Calculated properties

formula, space group, case, method, WF [eV]
Ra2Sn(110) surface, No. 225, 9.0 Å film, r²SCAN, 2.63
Sr2O5I(100) surface, No. 5, 4.5 Å film, GGA-PBEsol, 3.17